First-principles data

At the RPBE on r2SCAN geometries level, vacancy-assisted Ru migration in MoP (No. 187) (on Mo's site, paired with a vacancy of Mo) (remark: not checked against measurements; a structure wasn't relaxed in its final electronic state; a saddle isn't fully relaxed; activation energies built on it missed their lab check) shows a migration barrier within the (001) plane of 3.76 eV, an upper bound on the barrier to 3D long-range migration, E$_m$ of 5.18 eV and a peak energy of the highest impurity–vacancy exchange step, measured from the most strongly bound impurity–vacancy pair of 2.47 eV.
At the HSE06 level, P migration by the interstitial mechanism in zinc-blende GaAs (F-43m) (path: the lowest for long-range travel, charge -1) shows an E$_{mig}$ of 0.90 eV.